DFT results

HISS+SOC predicts that As1 Bi2 Hf6 (P-62m) has a V/N of 21.5 A^3/atom.

PET-OMAD-S (machine-learned potential) predicts that Cl3 Cs2 F2 Zn1 (Amm2) (+1% uniaxial strain along [010]) has a V/N of 26.7 A^3/atom.